Simulation summary

| Crystal | Space group | System | Functional | Remark | Result |
|---|---|---|---|---|---|
| TaWSe4 | C2/m | +3% biaxial strain in the (100) plane | DFT (LDA) | doubtful | DOS near EF (about ±0.4 eV) 0.458 states/eV per atom |
| ordered Sn₀.₄₃₇₅Ge₀.₁₂₅Si₀.₄₃₇₅ | P3m1 | at 2 GPa | TPSS | - | DOS near EF (about ±0.4 eV) 0.163 states/eV per atom |
| Ru₅Rh | Pmm2 | under uniaxial strain of +4.5% in the [100] direction, other dimensions fixed | DFT-PBEsol | - | DOS near EF (about ±0.4 eV) 0.987 states/eV per atom |
| W₂MoReTe₈ | Pmm2 | - | rev-vdW-DF2 | - | DOS near EF (about ±0.4 eV) 0.233 states/eV per atom |
| P₂Te₃ | P2₁/c | - | PBE+D3(BJ) | - | DOS near EF (about ±0.4 eV) 0.208 states/eV per atom |
| NbTaV₂O₈ | Pm | under biaxial strain of +1.5% in the (001) plane, other dimensions fixed | revPBE | - | DOS near EF (about ±0.4 eV) 0.371 states/eV per atom; near-EF spin polarization 79.66 %; largest local magnetic moment (spin contribution) 1.850 Bohr magnetons |
| CuZn₂O₃ | C2 | - | WC | - | DOS near EF (about ±0.4 eV) 0.558 states/eV per atom; largest local magnetic moment (spin contribution) 0.001 Bohr magnetons |
| TaWC₂ | C2/m | under +3% shear between [001] and [010] | DFT-r2SCAN | - | DOS near EF (about ±0.4 eV) 0.368 states/eV per atom; energy difference ΔE with respect to the unstrained lattice 3.282 meV atom⁻¹; shear stress 3.958 GPa |
| rhombohedral antimony | R3̄m | - | DFT-PBE | - | DOS near EF (about ±0.4 eV) 0.165 states/eV per atom |
| ZrOs2 | P63/mmc | +2.4% biaxial strain in the (0001) plane | DFT-r2SCAN | - | DOS near EF (about ±0.4 eV) 0.905 states/eV per atom; mean in-plane normal stress in the tension-positive convention 9.205 GPa |
| Ta₆C₅ | C2/m | lattice parameters set to W₆C₅ values | SCAN | - | DOS near EF (about ±0.4 eV) 0.275 states/eV per atom |
| NiCr₂Se₄ | Fd3̄m | -1.5% [001] uniaxial strain | DFT-PBE | doubtful | DOS near EF (about ±0.4 eV) 0.547 states/eV per atom; near-EF spin polarization 56.31 %; largest local magnetic moment (spin contribution) 2.775 Bohr magnetons; energy difference ΔE with respect to the unstrained lattice 0.719 meV atom⁻¹; uniaxial stress σ (positive in tension) -0.792 GPa |
| LiNiSSe | P3m1 | - | RPBE | - | DOS near EF (about ±0.4 eV) 0.601 states/eV per atom |
| Ta₆HfSiC₄ | P6̄m2 | - | DFT-PBE | - | DOS near EF (about ±0.4 eV) 0.542 states/eV per atom |
| Nb₄S₃Se₄Te | P3m1 | lattice parameters set to Mo₄S₃Se₄Te values | GFN1-xTB (tight binding) | doubtful: it relaxed to a cell whose proportions differ from the given one's by over 8% | DOS near EF (about ±0.4 eV) 1.068 states/eV per atom |
| Pb₈Sb₄OH₂ | I4/mmm | lattice parameters set to Ba₈Sb₄OH₂ values | DFT-PBEsol | - | DOS near EF (about ±0.4 eV) 0.435 states/eV per atom |